Zn4TeSe3 (I4mm) | r2SCAN+rVV10+SOC | hole effective mass mh* harmonically averaged over directions: 0.364 mₑ | mixing enthalpy with respect to P4/nmm ZnTe and P4/nmm ZnSe: 5.972 meV per atom
Fe4IrAl5 (#123) | MACE-MPA-0 (machine-learned potential) | enthalpy of formation: -0.46 eV atom⁻¹
LaLuO3 (P3m1), (11-20) surface, 7.5 Å film | HSE06@PBE | theoretical energy gap: 4.33 eV; vs observed: bulk LaLuO3 (perovskite, Pnma): optical gap = 5.6 eV
L12 TiPt3 (#221), As substituting for Pt, 1 in 24 | r²SCAN | a: 3.928 Å | mean dopant–neighbour distance over the 12 closest atoms: 2.802 Å | relative change in volume per atom: 0.573 %
Ba2Ag2SeTeF2 (#99), neutral missing Se atom, 32-atom cell | PBEsol | theoretical max. energy gap near EF: 1.354 eV | theoretical energy of the lowest unoccupied state relative to the highest occupied state: 1.354 eV
(001) GeSiO4 surface (#113), 5.6 Å film | r²SCAN | electron affinity χ: 4.73 eV
Ag5Cu3 (C2/m), (100) surface, 9.0 Å film | r²SCAN | average distance from each atom to its closest neighbor: 2.607 Å | film thickness (nucleus to nucleus): 8.912 Å | closest atom–atom distance: 2.440 Å
Ti6Ni3AgAl2 (I4mm) | r2SCAN+rVV10 (remark: doubtful: the cells may be in different spin or electronic states, so their differences needn't come from the stated change) | mixing enthalpy with respect to P4/mmm Ti3Ni2Al and P4/mmm Ti3Ag2Al: 47.48 meV per atom